First-principles data

| formula | theory | remark | zero-point correction to the barrier to pass through the sheet from where it lands [eV] |
|---|---|---|---|
| one Si atom on free-standing monolayer H-phase WSe2 with the closest cross-face pair of Se vacancies | r2SCAN+rVV10 | bonds of the sheet break open; only between two bound sites, not for getting free; leaving the opening costs more | -0.01 |